Simulation summary

With rev-vdW-DF2, we obtain for NbH adsorbed on Si-terminated NbSi2(10-12) (remark: the surface itself rearranges) a net QTAIM charge on the adsorbate of 0.17 e, a Δφ on adsorption at 1.53 nm² per adsorbate of -0.32 eV and a highest adsorbate normal-mode frequency (harmonic approximation) of 1196 cm-1.
With rev-vdW-DF2 on r²SCAN+rVV10 geometries, we obtain for In/1H-MoS<sub>2</sub> monolayer with one upper-face S monovacancy (one In atom, no substrate) (remark: the same calculation in r2SCAN+rVV10 missed its lab check) a binding energy at the global-minimum site with respect to the free atom, positive if bound of 2.45 eV, a ΔE<sub>TS</sub> for atom permeation, referenced to the gas-phase atom of 4.29 eV, an energy at the most stable site relative to an adatom on the pristine sheet of -1.18 eV and an energy relative to an adatom on the pristine sheet at the transition state for passing through of 5.57 eV.